| Compound | Symmetry | System | Functional | Mean atomic volume [Å³/atom] |
|---|---|---|---|---|
| Al2Ga2InAs5 | I-4m2, #119 | -1.5% uniaxial strain along [110] | GFN1-xTB (tight binding) | 23.3 |
| Zn4HgTe5 | R3m, #160 | - | Stillinger-Weber (force field) | 29.4 |
| MoTaCN | P-3m1, #164 | - | r2SCAN | 10.7 |
| ScGa3O6 | R-3, #148 | - | MACE-MPA-0 (machine-learned potential) | 10.9 |